First-principles data

formula & symmetry & case & functional & remark & result \\
\hline
LaNiRuGe$_2$ & P4/nmm & - & r2SCAN-L & doubtful: it includes the strain energy of another functional's geometry & energy of formation -0.68 eV per atom \\
Nb$_{11}$Ru & Immm & -3% strain applied along the [010] axis & PBEsol & - & volume 16.9 Å³ per atom \\